Simulation summary

Within HSE, In on Al's site next to a vacancy of Al in wurtzite AlN (space group P63mc) (in the lowest form on its migration path) (remark: a rival form or path lies close; not checked against measurements) is found to have an Ω_rel for q = -3 with EF at the valence-band maximum of 14.6 Å^3 and a trace of the relaxation volume tensor for q = -3, EF at the CBM of -6.4 Å^3.

A substitutional B impurity at the Si site next to a substitutional B impurity at the Si site (B_Si–B_Si) in 4H-SiC (most stable geometry for each charge state) was studied in r²SCAN (remark: not checked against measurements), where its Ω_rel for q = -1 with EF at the valence-band maximum equals -10.3 Å^3, its trace of the relaxation volume tensor for q = -1, EF at the CBM equals -10.6 Å^3, its biaxial strain coefficient of the formation energy ((001) plane, tensile strain positive) in charge state -1, Fermi energy at the valence-band maximum equals 283 meV/%, its lowest slope of formation energy vs. tensile strain among defect orientations, uniaxial stress along [100], charge -1, Fermi level at the valence band maximum equals 89 meV/% and its max. dE_f/dε over orientations (uniaxial stress ∥ [100], tensile ε > 0, q = -1, EF = E_VBM) equals 149 meV/%.

Within HSE, O on As's site in zinc-blende GaAs (space group F-43m) (in its lowest form at each charge) is found to have an Ω_rel for q = +1 with EF at the valence-band maximum of -13.5 Å^3, a trace of the relaxation volume tensor for q = +1, EF at the CBM of 5.4 Å^3, a biaxial strain coefficient of the formation energy ((001) plane, tensile strain positive) in charge state +1, Fermi energy at the valence-band maximum of 70 meV/%, a lowest slope of formation energy vs. tensile strain among defect orientations, uniaxial stress along [110], charge +1, Fermi level at the valence band maximum of -4 meV/% and a max. dE_f/dε over orientations (uniaxial stress ∥ [110], tensile ε > 0, q = +1, EF = E_VBM) of 73 meV/%.

Within r²SCAN, C on O's site next to F on O's site in monoclinic HfO2 (space group P21/c) (in its lowest form at each charge) (remark: not checked against measurements) is found to have an Ω_rel for q = +2 with EF at the valence-band maximum of 2.1 Å^3 and a trace of the relaxation volume tensor for q = +2, EF at the CBM of 3.8 Å^3.